Simulation summary

L21 AlRu2Nb, vanadium incorporated on the Nb sublattice, 1 in 8 | DFT-HSE06 | DOS within ~0.4 eV of E_F: 0.026 states/eV per atom
Mg2Sc3Ni3 (P63/mcm) | HSE12s | DOS within ~0.4 eV of E_F: 0.626 states/eV per atom
Sn2Ca4N (I41/amd, No. 141) | TM | DOS within ~0.4 eV of E_F: 0.481 states/eV per atom
Al4TaHf (F-43m, No. 216), neutral Al on the Ta site, 24-atom cell | LAK | DOS within ~0.4 eV of E_F: 0.420 states/eV per atom
AlMg5Ca6 (C2/m, No. 12), Zn incorporated on the Mg sublattice (site 1 of 3), 1 in 10 | HISS | DOS within ~0.4 eV of E_F: 0.545 states/eV per atom
Ta5WC6 (C2/m), Ge substituting for C (next to 4 Ta and 2 W), 1 in 18 | DFT-HSE06 | DOS within ~0.4 eV of E_F: 0.288 states/eV per atom
SnInCu (R-3m, No. 166), neutral missing Cu atom, 24-atom cell | DFT-HSE06 | DOS within ~0.4 eV of E_F: 0.348 states/eV per atom
Pt2K3O4 (Cmcm, No. 63) | HISS | DOS within ~0.4 eV of E_F: 0.231 states/eV per atom